According to r2SCAN, B2 NiAl (space group Pm-3m) has a ΔHf of -0.68 eV per atom. In experiments on it, the formation enthalpy is -118 kJ/mol. At the r²SCAN+U+rVV10 level, Cl3Ti (space group Cc) shows a largest local moment of 0.81 μB, a saturation magnetisation μ_0M_s of 0.00 T and a ferromagnetic stabilization energy relative to the lowest competing magnetic order of -8 meV per magnetic atom. According to PBE, PtGaSi (space group F-43m) has a theoretical density of 9.44 g cm⁻³, a decomposition energy (negative if stable) of 1 meV atom⁻¹, a cohesive energy per atom of 4.75 eV per atom and a N(EF) of 0.34 per eV per atom. At the r²SCAN+U level, KO6U2 (space group P4/nmm) shows a calculated direct band gap of 1.57 eV. At the r2SCAN level, Hf2Pd3 (space group P4/mmm) shows a ΔHf of -0.68 eV per atom. According to PBEsol, C2CsN3 (space group P1) has a calculated direct band gap of 2.80 eV. According to HSE06, Cl3FPb2 (space group Cmmm) has a volume of 28.3 A^3/atom. According to r2SCAN, CdClS2Sb (space group Pnma) has a theoretical density of 4.63 g cm⁻³, a decomposition energy (negative if stable) of -11 meV atom⁻¹ and a cohesive energy per atom of 2.90 eV per atom. At the r2SCAN level, Ba2Mn2PdSb4 (space group P4mm) shows a volume of 28.2 A^3/atom. At the r2SCAN level, NaNbO3 (space group Fd-3m) shows a ΔHf of -2.62 eV per atom. When NaNbO3 (rhombic, Pbcm) is measured, the formation enthalpy is -1325 kJ/mol (298 K). According to r2SCAN, O6Os2Ra (space group Fd-3m) has a largest local moment of 1.11 μB, a saturation magnetisation μ_0M_s of 0.00 T and a ferromagnetic stabilization energy relative to the lowest competing magnetic order of -204 meV per magnetic atom. At the r2SCAN level, Ti2V3Ga (space group P63/mmc) shows a net spin moment of 0.00 Bohr magnetons per atom. According to HSE06, InNaSe2 (space group I-42d) has a calculated VBM–CBM gap of 2.40 eV. According to r2SCAN, InNi6Sn (space group P-6m2) (remark: the magnetic order is undecided) has a largest local moment of 0.09 μB, a saturation magnetisation μ_0M_s of 0.05 T, a magnitude of the spin polarisation of the Fermi-level density of states of 54 % and a ferromagnetic stabilization energy relative to the lowest competing magnetic order of 0.0 meV per magnetic atom. At the r2SCAN level, BrEuH (space group P4/nmm) shows a theoretical density of 6.21 g cm⁻³, a decomposition energy (negative if stable) of -37 meV atom⁻¹ and a cohesive energy per atom of 3.51 eV per atom. According to r²SCAN+U, Ca3Fe9O16 (space group Cm) (remark: the magnetic order is undecided) has a net spin moment of 0.57 Bohr magnetons per atom.